r²SCAN with HSE06 band edges predicts that Cl on O's site in rhombohedral LaGaO3 (R-3c) (in the growth that favours it most) has a defect formation enthalpy with the Fermi energy at midgap of 2.76 eV.